PBEsol run on CaRhO6I [P312] finished: lowest optical phonon at the zone centre (negative if imaginary) = 170.2 cm⁻¹, mean electronic relative permittivity = 6.101, long-wavelength refractive index (mean over directions) = 2.470, birefringence (extraordinary less ordinary index) = -0.830
rVV10 run on K2ThBr6 [P-31m], -2% strain applied along the [11-20] axis finished: lowest optical phonon at the zone centre (negative if imaginary) = -25.97 cm⁻¹
SevenNet-0 (machine-learned potential) run on Fe3Al2Si [P4/mmm] finished: lowest optical phonon at the zone centre (negative if imaginary) = 100.8 cm⁻¹
PBEsol run on zinc-blende BeS [F-43m], +2% uniaxial strain along [001] finished: lowest optical phonon at the zone centre (negative if imaginary) = 570.3 cm⁻¹
PBEsol run on Cd2Zn2S3Te [R3m] finished: lowest optical phonon at the zone centre (negative if imaginary) = 22.47 cm⁻¹
r2SCAN+D3(BJ) run on CuBrCl [P21/m] (remark: doubtful) finished: lowest optical phonon at the zone centre (negative if imaginary) = 47.31 cm⁻¹
SG4 run on GeSiCSn [Cc] finished: lowest optical phonon at the zone centre (negative if imaginary) = 86.90 cm⁻¹
MACE-MPA-0 (machine-learned potential) run on VW3CN3 [Amm2] finished: lowest optical phonon at the zone centre (negative if imaginary) = 116.6 cm⁻¹
HSE06 run on Ta3TiRh4 [I4/mmm] finished: lowest optical phonon at the zone centre (negative if imaginary) = 70.57 cm⁻¹
PBEsol run on magnesium peroxide (MgO2) [Cmcm] finished: lowest optical phonon at the zone centre (negative if imaginary) = -144.7 cm⁻¹
SevenNet-l3i5 (machine-learned potential) run on CdPtF6 [R-3] finished: lowest optical phonon at the zone centre (negative if imaginary) = 97.24 cm⁻¹
LDA run on L10 AuCu [P4/mmm], -2.4% uniaxial strain along [001] finished: lowest optical phonon at the zone centre (negative if imaginary) = 159.7 cm⁻¹
PET-OMat-S+D3(BJ) (machine-learned potential) run on PtSeSO8 [Cm], ε_biax = +1.6% in the (010) plane finished: lowest optical phonon at the zone centre (negative if imaginary) = 47.09 cm⁻¹
vdW-DF2 run on Mg2NiCu [Fm-3m] finished: lowest optical phonon at the zone centre (negative if imaginary) = 127.7 cm⁻¹
PBEsol run on Ca2ZnGa [Fm-3m] finished: lowest optical phonon at the zone centre (negative if imaginary) = 77.77 cm⁻¹, electron-phonon coupling constant λ = 0.537, electrons' mean free path at 300 K = 5.585 nm
MACE-MPA-0 (machine-learned potential) run on CoAlCu [I4mm] finished: lowest optical phonon at the zone centre (negative if imaginary) = 178.0 cm⁻¹